DFT results

BaY2ReIrH12 (space group R3m), (01-12) surface | DFT (r2SCAN) (remark: may be polar) | surface energy σ: 0.52 J/m^2
Li2GeSe2 (space group P2_1/m, No. 11), (001) face | r2SCAN+rVV10 | surface energy σ: 0.22 J/m^2
K2HfReO6 (space group Fm-3m, No. 225), (100) face | r2SCAN+rVV10 | surface energy σ: 1.29 J/m^2
Hf2Al3 (space group Fdd2, No. 43), (001) face | DFT (r2SCAN) | surface energy σ: 2.16 J/m^2
K2Sn2Se3 (space group I2_13, No. 199), (211) face | DFT (r2SCAN) | surface energy σ: 0.23 J/m^2
Hf3C2N (space group C2/m), (10-1) surface | DFT (r2SCAN) | surface energy σ: 1.77 J/m^2
In5SnO8 (space group F-43m, No. 216), (100) face | r2SCAN+rVV10 | surface energy σ: 0.79 J/m^2
CdZnIn4Sn2As8 (space group C2, No. 5), (11-2) face | r2SCAN+rVV10 | surface energy σ: 0.71 J/m^2
(SOF3)(BF4) (space group R3m, No. 160), (10-11) face | r2SCAN+rVV10 | surface energy σ: 0.27 J/m^2
MoTc (space group P-3m1, No. 164), (01-12) face | r2SCAN+rVV10 | surface energy σ: 3.39 J/m^2
BeCdZn2P4 (space group P2_1, No. 4), (10-2) face | DFT (r2SCAN) | surface energy σ: 0.69 J/m^2
NiAs-type MgTe (space group P63/mmc), (20-23) surface | DFT (r2SCAN) | surface energy σ: 0.43 J/m^2